Simulation summary

Task: estimate the HSE06 on r2SCAN geometries result for an O atom (bonded to 1 In, 2 Ga and 1 Zn at 1.86 to 2.41 Å) in amorphous InGaZnO4 of low density (4.75 g/cm³) (defect-free, quenched sample 6) (remark: such values missed their lab check; a learned potential made the glass).
Answer: quadrupole coupling C_Q of ¹⁷O 2.90 MHz